Formula & System & Method & Remark & Electronic adsorption energy ΔE$_{ads}$, exothermic negative [eV] \\
\hline
EtSH adsorbed on hydroxylated bixbyite Y2O3(111), with 3.1 bridging OH per nm² & intact molecule, surface coverage 0.52 nm^-2 & rev-vdW-DF2//r2SCAN+rVV10 & not checked against measurements; at best metastable, as a reacted form is lower in r2SCAN+rVV10 & -0.74 \\